{"compound": "MoTeSe", "space_group": "No. 160", "method": "r²SCAN+rVV10", "energy spacing of the two uppermost valence bands [eV]": 1.25}
{"compound": "Y5AuZn2", "space_group": "No. 140", "method": "DFT-r2SCAN", "Im ε_inter at ħω = 3 eV": 6.3, "Im ε_inter at ħω = 5 eV": 6.4}